When the reaction Si-H + HBr → Si-Br + H2 of one molecule with one Si-H bond in Si-rich hydrogenated amorphous silicon nitride (a-SiN:H, 13 at.% H, Si52N56H16 supercell) (at one 1.48 Å bond picked for a low transition state, with the attacked Si bonded to 1 H and 3 N, and the leaving H to 1 Si, in the product) is calculated with r2SCAN+rVV10 (remark: the glass is a bond-switching model), the q_Bader(attacked Si) is 2.99 e and the net atomic charge of the molecule's Br from Bader analysis is -0.70 e. When gaseous La(NH2)2 (name: diamidolanthanum) is calculated with binary-encounter-Bethe (BEB) theory on G0W0 levels//ωB97X-D3(BJ) (remark: not checked against measurements), the total EI cross section (8 eV) is 1.93 Å², the total EI cross section (10 eV) is 3.14 Å², the total EI cross section (12 eV) is 4.44 Å², the total EI cross section (15 eV) is 6.27 Å², the total EI cross section (20 eV) is 8.70 Å² and the total EI cross section (30 eV) is 11.4 Å². We ran HSE06 on r2SCAN geometries on an O atom (bonded to 1 In, 1 Ga and 2 Zn at 1.81 to 2.24 Å) in a-InGaZnO (In:Ga:Zn = 1:2:1) (melt-quench model no. 5, without defects) (remark: such values missed their lab check; a learned potential made the glass) and found that its ¹⁷O quadrupole coupling constant (C_Q) is 2.16 MHz. We ran hybrid DFT (HSE06) on the (As_Ge + Sb_Ge) complex in diamond-cubic germanium (most favourable atomic arrangement for each defect charge) (remark: the pair may not be bound) and found that its ΔEf (q = +2, EF = E_VBM) at a hydrostatic volume change ΔV/V0 = -1.5% is 108 meV, its ΔEf (q = +2, EF = E_VBM) at a hydrostatic volume change ΔV/V0 = +1.5% is -104 meV, its change in defect formation energy at -2% biaxial strain in the (001) plane, most favorable orientation, charge state +2, Fermi level at the VBM is 386 meV, its change in defect formation energy at +2% biaxial strain in the (001) plane, most favorable orientation, charge state +2, Fermi level at the VBM is 170 meV, its strain-induced shift in formation energy for the lowest-energy defect orientation, uniaxial stress along [110], -1% strain, q = +2, EF = E_VBM is 180 meV and its strain-induced shift in formation energy for the lowest-energy defect orientation, uniaxial stress along [110], +1% strain, q = +2, EF = E_VBM is 40 meV.